Calculated properties

formula  method  remark  result
Al(CH3CH(CH2)CH3)I adsorbed on Al-terminated γ-TiAl(110)  rev-vdW-DF2  some starts fell apart, so it may be short-lived  shortest Al–Ti bond length between adsorbate and surface 2.66 Å; nearest-neighbor distance from adsorbate Al to surface Al 2.85 Å; shortest I–Al bond length between adsorbate and surface 2.75 Å; d(Al–C) in the adsorbate 2.00 Å; longest carbon-carbon bond length in the adsorbate 1.54 Å; d(Al–I) in the adsorbate 2.90 Å
Al(CH3CH(CH3)O)I2 adsorbed on Al-terminated Al3Ti(110)  rev-vdW-DF2  -  shortest Al–Ti bond length between adsorbate and surface 2.70 Å; nearest-neighbor distance from adsorbate Al to surface Al 2.79 Å; shortest O–Al bond length between adsorbate and surface 1.88 Å; shortest I–Al bond length between adsorbate and surface 2.86 Å; d(C–C) in the adsorbate 1.52 Å; d(Al–O) in the adsorbate 1.86 Å